Calculated properties

1. SiOₓ glass (x = 1.75, simulated as Si₄₀O₇₀), reaction Si-O + HBr → Si-Br + H-O of one molecule with one Si-O bond, at one 1.65 Å bond picked for a low transition state, with the attacked Si bonded to 3 O and 1 Si, and the leaving O to 2 Si at an angle of 135° to the bond: rev-vdW-DF2 on r²SCAN+rVV10 geometries (remark: barely checked against measurements; the glass is a bond-switching model; probably about 0.2 eV too low, to judge by coupled cluster on molecules) transition-state energy relative to the gas-phase molecule and pristine glass 0.31 eV, barrier height from the molecule's lowest-energy configuration adjacent to the bond 0.38 eV
2. glassy As₂Se₃, reaction As-Se + HCl → As-Cl + H-Se of one molecule with one As-Se bond, at one 2.4 Å bond picked as typical, with the attacked As bonded to 3 Se, and the leaving Se to 1 Se and 1 As at an angle of 97° to the bond: rev-vdW-DF2 on r²SCAN+rVV10 geometries (remark: barely checked against measurements; a learned potential made the glass; other bonds change too; probably about 0.2 eV too low, to judge by coupled cluster on molecules; the highest of 2 saddles; includes a lasting rearrangement of the glass) transition-state energy relative to the gas-phase molecule and pristine glass 0.64 eV